DFT results

HfRuN2 in Pmma
functional: DFT (r2SCAN)
atomic volume: 10.7 Å³/atom

lead titanate in No. 11, biaxially strained by +3% in the (100) plane
functional: DFT (r2SCAN)
distance from O to its farthest first-shell neighbor: 2.024 angstrom
lattice strain Δd/d_0 of the (100) planes: -2.458 %